Calculated properties

Within r²SCAN, ScCo2Sn (space group Fm-3m) is found to have a wavenumber of the lowest-lying optical phonon at the Brillouin zone centre (negative if imaginary) of 184.2 cm-1.
PtO2 (space group R-3m, rhombohedral) was studied in LDA+U, where its average volume per atom equals 11.2 Å3/atom.